Simulation summary

| Formula | Space group | Theory | Result |
|---|---|---|---|
| PbInClF2 | P21/m, No. 11 | r2SCAN+rVV10 shifted to the HSE06 gap | RI (long-wavelength limit) 2.04; ion-clamped dielectric constant 4.15; optical constant n at 589 nm 2.14; Δn(λ → ∞) 0.038; optical anisotropy Δn (589 nm) 0.056; V-number 13 |
| CeSe2I2 | C2/m, No. 12 | r2SCAN+rVV10 shifted to the HSE06 gap | RI (long-wavelength limit) 2.55; ion-clamped dielectric constant 6.49; optical constant n at 589 nm 2.76; Δn(λ → ∞) 0.203; optical anisotropy Δn (589 nm) 1.025; direct absorption edge (α = 1 μm⁻¹) 1.64 eV |